First-principles data

When Y on Al's site next to Zn on Al's site in wurtzite AlN (P63mc) (charge +1, spin 1, about C1 symmetry, nucleus: Al with 4 N at 1.87 to 1.91 Å, 4.34 Å from the atom with the most spin) is calculated with HSE06 (remark: the isotropic part lacks core polarization), the smallest-magnitude principal component of A(²⁷Al) is -11.1 MHz, the intermediate-magnitude principal value of the ²⁷Al hyperfine tensor is -12.8 MHz and the aluminum-27 A-tensor principal value with the largest magnitude is -12.9 MHz.